Calculations on rhombohedral magnesium scandium hafnium oxide (MgSc2HfO6) [No. 146] with SevenNet-0 (machine-learned potential) yield a volume of 11.8 Å³ per atom.
Calculations on trigonal AsMg2SbSr [No. 156] with DFT (r2SCAN) yield a density of 3.994 g/cm³, a mean distance to the nearest neighbour of 2.844 Å, a lattice constant a of 4.570 Å, a lattice constant c of 7.653 Å and a mean distance from the Sr site to its 6 nearest neighbours of 3.306 Å.
With DFT (r2SCAN), we obtain for orthorhombic Ta-Nb-Ni compound TaNbNi [No. 65] a density of 11.96 g/cm³, a mean distance to the nearest neighbour of 2.608 Å, a lattice constant a of 4.205 Å, a lattice constant b of 12.27 Å, a lattice constant c of 3.578 Å and a mean distance from Ta to its 12 nearest neighbours of 2.842 Å.
Calculations on rhombohedral lead cadmium selenide (Pb4CdSe5) [No. 166] with DFT (LDA) yield a volume of 26.0 Å³ per atom.
With hybrid DFT (HSE06), we obtain for Sc5GaN6 [Pmmm] a theoretical smallest direct gap of 1.347 eV.
With DFT-PBEsol, we obtain for LiAgTe [Cmme] a hole mass (harmonic mean over directions) of 0.486 m_e.
Calculations on tetragonal Pt-Ag-Cu compound Pt2AgCu5 [No. 123] with PET-OMat-S (machine-learned potential) yield a lowest optical phonon at the zone centre (negative if imaginary) of 79.22 cm⁻¹.
Calculations on Cs3Sc2AlSb3H3 [R3] with hybrid DFT (HSE06) yield a bulk modulus of 22 GPa.
With Stillinger-Weber (force field), we obtain for orthorhombic CdHg2STe3Zn [No. 38] (-1.6% biaxial strain in the (001) plane) (remark: without LO-TO splitting) a highest zone-center phonon of 346 cm⁻¹.
With DFT (r2SCAN), we obtain for monoclinic Ba4BrIP2 [No. 10] a density of 4.316 g/cm³, a mean distance to the nearest neighbour of 3.299 Å, a lattice constant a of 8.195 Å, a lattice constant b of 4.732 Å, a lattice constant c of 8.565 Å and a β of the conventional cell of 108.6 °.
Calculations on monoclinic MgPb4SSeTe3 [No. 8] with hybrid DFT (HSE06) yield a theoretical band gap of 1.03 eV.
Calculations on tetragonal W-Pd compound WPd3 [No. 139] with HISS yield a volume of 14.5 Å³ per atom.
With DFT (r2SCAN), we obtain for tetragonal Sr-Ti-Ir compound SrTiIr [No. 129] a resistivity from phonons at 300 K (in the basal plane) of 66.95 μΩ cm, a resistivity from phonons at 300 K (along c) of 322.0 μΩ cm, an electron-phonon coupling constant λ of 0.804 and an electrons' mean free path at 300 K of 2.683 nm.
With DFT-PBEsol, we obtain for rhombohedral Ba-Pd-Ni-Ga compound BaPdNiGa [No. 160] a formation energy of -0.47 eV per atom.
Calculations on MgZnCuInS4 [I-4] with DFT (LDA) yield a bulk modulus of 78 GPa.
Calculations on tetragonal zirconium gallium selenide (ZrGaSe) [No. 129] with SevenNet-0 (machine-learned potential) (remark: without LO-TO splitting) yield a highest zone-center phonon of 193 cm⁻¹.
Calculations on tetragonal Cu2LaLuO2Te2 [No. 99] (on the lattice of LaLuCu2O2Se2) with DFT-PBEsol (remark: without LO-TO splitting) yield a highest zone-center phonon of 498 cm⁻¹.
Calculations on hexagonal copper gallium germanide (Cu6GaGe) [No. 187] with r2SCAN-L yield a density of states within about 0.2 eV of the Fermi level of 0.318 states/eV per atom.
With hybrid DFT (HSE06), we obtain for monoclinic cesium indium gallium selenide (Cs2InGaSe4) [No. 5] a volume of 37.6 Å³ per atom.
Calculations on Sr10MgCd [I4/mmm] with DFT-PBEsol yield a density of 3.068 g/cm³, a mean distance to the nearest neighbour of 3.836 Å, a lattice constant a of 5.887 Å, a lattice constant c of 31.64 Å and a mean distance from the Sr site to its first shell of neighbours of 4.088 Å.
With DFT (r2SCAN), we obtain for rhombohedral MgPbSSe [No. 160] an elastic Debye temperature of 271.0 K.
Calculations on cubic lithium rhodium silicide (LiRh2Si) [No. 225] with DFT (r2SCAN) yield a theoretical band gap of 0.00 eV.
Calculations on hexagonal Ge2RhSi3Zr3 [No. 189] with PET-MAD-S 1.6 (machine-learned potential) (remark: without LO-TO splitting) yield a highest zone-center phonon of 287 cm⁻¹.
With HISS, we obtain for monoclinic C2LiO2 [No. 12] (-1% biaxial strain in the (010) plane) a theoretical band gap of 4.11 eV.
Calculations on tetragonal GeLuS [No. 129] with rMS-RPBEl yield a density of states within about 0.2 eV of the Fermi level of 0.283 states/eV per atom.
With DFT (LDA), we obtain for monoclinic GaS2Sb3Se2Te2 [No. 8] (remark: doubtful: it includes the strain energy of another functional's geometry) a formation energy of -0.26 eV per atom.
With DFT-PBEsol, we obtain for orthorhombic barium zinc oxide (Ba2ZnO3) [No. 62] an electron effective mass of 0.33 electron masses.
With HISS, we obtain for Ni3Ag2Bi [P-6m2] (on the lattice of Ni3In2Bi) a theoretical band gap of 0.00 eV.
Calculations on HfGeO4 [Cmmm] with MS2 (remark: doubtful: it includes the strain energy of another functional's geometry) yield a formation energy of -2.53 eV per atom.
With rVV10, we obtain for TiPtSSe3 [Pm] (-0.75% biaxial strain in the (100) plane) a lowest optical phonon at the zone centre (negative if imaginary) of 89.15 cm⁻¹.
Calculations on monoclinic Mg-Cd-Sc-In compound Mg2CdSc6In3 [No. 12] (+2.4% biaxial strain in the (100) plane) with AM05 yield a density of states within about 0.4 eV of the Fermi level of 0.916 states/eV per atom.
Calculations on cubic tantalum arsenide (Ta3As) [No. 223] (on the lattice of V3As) with hybrid DFT (HSE06) yield a theoretical band gap of 0.00 eV.